First-principles data

Q: What does DD-r2SCAN give for a defect pair of a missing O atom and a N-for-O substitution in rutile GeO2 (lowest-energy structure taken separately for each charge) (remark: not checked against measurements)?
A: The trace of the relaxation volume tensor for q = +1, EF at the VBM is 3.5 Å^3, the relaxation volume ΔV_rel of the +1 charge state, Fermi energy at the conduction band edge is 11.8 Å^3, the sensitivity of the defect formation energy to biaxial tensile strain in the (001) plane, charge state +1, electron chemical potential at the VBM is -65 meV/% and the dE_f/dε (uniaxial stress ∥ [100], tensile ε > 0, q = +1, EF = E_VBM) is -17 meV/%.

Task: estimate the DFT-r2SCAN result for the C11b MoSi2 (114)[1-10] symmetric tilt grain boundary (remark: not checked against measurements).
Answer: work of separation, W_sep 3.55 J m-2

Task: estimate the rev-vdW-DF2 result for an ordered monolayer of the thiol C6H6S (R-SH → RS* + ½ H2, R = phenyl) on bare Mo(110) (4.09 molecules per nm², 2 per cell) (remark: not checked against measurements).
Answer: per-molecule reaction energy ΔEr (from the uncoated surface and gaseous reactant, ΔEr < 0 favorable) -2.75 eV, SAM formation energy per area vs the unfunctionalized surface and gas-phase precursor (favorable when negative) -11.3 eV/nm² and bare-substrate work function 4.85 eV

Task: estimate the r2SCAN+rVV10//rev-vdW-DF2 result for the O-transfer step from adsorbed PF2O to the Ru(0001) surface, PF2O* → PF2* + O* (remark: not checked against measurements).
Answer: reaction energy E_rxn, non-interacting separate adsorbates -0.29 eV

Q: What does LAK + Landauer transport give for the asymmetric 35.4° grain boundary (1 -4 1)/(-11 -4 5) (Σ27) in fluorite AuAl2 (remark: the same calculation in r2SCAN missed its lab check on pure metals' clean boundaries; may not be converged)?
A: The resistance-area product is 1.19 fΩ m², the average probability that an electron coming from the (1 -4 1) grain is reflected is 47.2 %, the average probability that an electron coming from the (-11 -4 5) grain is reflected is 46.4 % and the area-normalized Landauer conductance is 0.3937 ×10¹⁵ S/m².

Task: estimate the r2SCAN+rVV10 result for a rutile-based superlattice of TiO2 and SiO2 layered parallel to the (001) plane (7 cation layers alternating with 1, no applied stress, C2/m space group) (remark: not checked against measurements).
Answer: effective CN of Si atoms 5.9, maximum displacement of silicon atoms from their ideal sites 0.00 Å and maximum displacement of oxygen atoms from their ideal sites 0.16 Å

Q: What does ωB97M-V//ωB97X-D3(BJ) give for gaseous SiCl3(NEtMe) (name: trichloro(ethylmethylamino)silane)?
A: The Cl 3p AO contribution to the excess-electron MO (optimized anion) is 35 %, the Si 3s AO contribution to the excess-electron MO (optimized anion) is 26 %, the Si 3p AO contribution to the excess-electron MO (optimized anion) is 26 %, the excess-electron orbital weight outside the occupied free-atom shells (relaxed anion) is 4 % and the excess-electron orbital RMS radius (optimised anion) is 2.1 Å.

Q: What does HSE06-D3(BJ)//r2SCAN+rVV10 give for the etch step (*N)2(*NH)Si(OH) + HF(g) → (*N)2(*NH)SiF + H2O(g) (HF replacing OH) on β-Si3N4(0001) (NH2: 6.0 nm⁻², NH: 6.0 nm⁻²) (1.50 nm² slab model) (remark: r2SCAN+rVV10 missed its lab check on barriers)?
A: The forward barrier from the adsorbed state is 1.75 eV, the TS energy relative to isolated reactants is 1.08 eV and the reverse barrier height measured from the adsorbed product state is 1.77 eV.

Task: estimate the rev-vdW-DF2 on r2SCAN+rVV10 geometries result for one Ar atom in amorphous Si28B6P4O75 (BPSG, 3 B : 2 P : 14 Si) (at the bottleneck of one simulation cell, in a ring of 5 Si, 1 B, 1 P and 7 O atoms, centered 2.04 Å from the nearest atom of the unperturbed glass, shortest contact Ar–O 2.60 Å) (remark: not checked against measurements; the glass is a bond-switching model).
Answer: activation energy of permeability (peak of the lowest-barrier path across the glass, gas-phase reference) 1.08 eV and Ea for diffusion (highest transition state on the easiest route through the glass vs. the most stable site) 1.23 eV

Q: What does ωB97M-V//ωB97X-D3(BJ) give for the gas-phase dissociative ionization e⁻ + Ta(NtBu)Br → Ta(NtBu) + Br⁺ + 2 e⁻ (remark: not checked against measurements; includes a large, rough spin-orbit shift; a ground state's spin is unsure; spin-contaminated)?
A: The thermodynamic threshold (T = 0 K) is 15.50 eV.

Q: What does a collision-limit estimate on PBE0-D3(BJ) give for the gas-phase reaction SiCl3(iPr-amd) → SiCl3 + iPr-amd (iPr-amd: N,N'-diisopropylacetamidinato) (remark: not checked against measurements)?
A: The common logarithm of an upper bound on the high-pressure-limit rate constant in s⁻¹ at 200 °C is -23.1, the common logarithm of an upper bound on the high-pressure-limit rate constant in s⁻¹ at 300 °C is -15.4 and the common logarithm of an upper bound on the high-pressure-limit rate constant in s⁻¹ at 400 °C is -10.0.

Task: estimate the r2SCAN+rVV10 result for the reaction NH2* + H* → NH3(g) (recombinative desorption) at two neighbouring top atoms (Ga-NH2 and Ga-H) on otherwise H-covered GaN(0001), strained by −1.5% in its plane (H on three top atoms in four, 1.02 nm² cell) (remark: not checked against measurements; the surface rearranged as it relaxed).
Answer: reaction energy with products at infinite separation 2.94 eV, reaction energy to the adsorbed products, before desorption 1.28 eV and E_des (product) 1.66 eV